At the PET-OMat-S (machine-learned potential) level, NbMoV4 in I-4m2 shows a mean atomic volume of 14.8 Å³ per atom.

At the SG4 level, PdPtNi2GeSi in P4mm, No. 99 shows a mean atomic volume of 12.9 Å³ per atom.